Hf3BeB5 [P-62m]; PBEsol; calculated energy gap 0.00 eV
ZnGaSnAs3(011) surface [C2221, No. 20]; r2SCAN; surface energy γ 0.68 J m⁻²
Be3GeP2S2 [P-4m2, No. 115]; r2SCAN; formation enthalpy -0.75 eV per atom
NiAs-type MgTe, temperature: 300; Boltzmann equation in r2SCAN; lattice thermal conductivity (κ_xx + κ_yy + κ_zz)/3 at 300 K (r2SCAN, BTE) 2.55 W/m-K; r2SCAN BTE phonon thermal conductivity κ_ph in the direction of poorest heat conduction at 300 K 2.18 W/m-K; κ_ph anisotropy ratio (max/min, 300 K, r2SCAN-BTE) 1.51; r2SCAN average phonon linewidth-to-frequency ratio at 300 K 5.4 %; off-diagonal fraction κ_OD/κ_L at 300 K (BTE, r2SCAN) 5.32 %
Tl2Sb2O(PO4)2 [P21212, No. 18]; G0W0@r2SCAN (with r2SCAN's spin-orbit coupling added); minimum vertical band gap from one-shot GW with spin-orbit coupling 4.89 eV; calculated difference between the direct and fundamental band gaps (G0W0+SOC) 0.05 eV
Co7Si6O12Cl14 [P-3, No. 147]; r2SCAN+U+rVV10; volume per atom 17.9 Å³ per atom
Sr4Au2BiAs [P4/mmm, No. 123]; HSE06; calculated minimum vertical gap between the valence and conduction bands 0.46 eV
ZrN [P63/mmc, No. 194]; PBEsol; magnetic moment per atom 0.00 μB per atom
Cu2ZnBeTe4 [I-42m]; r2SCAN+rVV10; density 5.97 g/cm^3; E_compound − E_competing phases 51 meV atom⁻¹; cohesive energy per atom 3.21 eV per atom; D(E_F) 0.52 per eV per atom
KBaBi [P63/mmc, No. 194]; r2SCAN+rVV10; incompressibility 23 GPa
Bi3(TeO6)(BO3) [P63, No. 173]; HSE06; calculated energy gap 4.12 eV
ZrTe2 [R-3m, No. 166]; r2SCAN+D4; volume per atom 32.7 Å³ per atom
Tm2O3 [Ia-3, No. 206], wavelength: 213, thickness: 1200, diameter: 40, bias: 3, gap: HSE06, bands: semilocal, hole mobility: 3.5; a photodiode's simulation (drift-diffusion from r2SCAN and HSE06, with an input set by hand) (remark: with an input set by hand); photodiode 3 dB bandwidth 8.70 GHz; QE at 213 nm 98 %; bandwidth × quantum efficiency 8.50 GHz; saturation current density J_sat 1784.1 A/cm²
CsZnInAs2 [Cccm, No. 66]; HSE06+D3; volume per atom 26.6 Å³ per atom
Hf4TiSnC4 [P63mc]; r2SCAN; calculated energy gap 0.00 eV
wurtzite BeTe [P63mc, No. 186], carriers: electrons; full matrix elements in PBEsol, on HSE06's bands; full-matrix-element electron mobility 210 cm2/V·s
BeB2C2(100) surface [Pmmn, No. 59]; r2SCAN; surface energy γ 1.02 J m⁻²
Ca2TiO4 [I4/mmm, No. 139]; B3LYP; optical dielectric constant 4.30; lowest optical phonon frequency ω_opt(Γ) -50 cm⁻¹; highest zone-centre vibrational frequency including the LO shift 800 cm⁻¹
ZnGeN2 [I-42d], (102) surface; r2SCAN; surface energy γ 2.03 J m⁻²
RbInTe2 [I4/mcm, No. 140]; HSE06; formation enthalpy -0.84 eV per atom
LiPdF5 [C2/c, No. 15], wavelength: 193; HSE06 with independent particles, at long wavelengths; HSE06 independent-particle refractive index in the long-wavelength limit 1.78; static-limit birefringence Δn(0) at the HSE06 independent-particle level 0.087
ZrGeO4 [I41/amd], temperature: 300; r2SCAN; lattice thermal conductivity along [001] at 300 K obtained by solving the BTE with r2SCAN force constants 15.72 W/m-K; κ_lat/α_linear (r2SCAN, 300 K) 5.30 MW/m
Ag2ZnSnS4 [C2221, No. 20]; r2SCAN; calculated energy gap 1.09 eV
Cu12MgAl3S16 [I-43m]; r2SCAN; volume per atom 18.1 Å³ per atom